formula	symmetry	functional	principal EFG component V_zz at the Ru site [×10²¹ V/m²]	quadrupole asymmetry parameter for ruthenium	unsigned quadrupole coupling constant (QCC) of Ru [MHz]	highest Ru NQR frequency [MHz]
Sc4RuAu3	P4/mmm, no. 123	DFT (r2SCAN)	5.55	0.00	61.7	18.5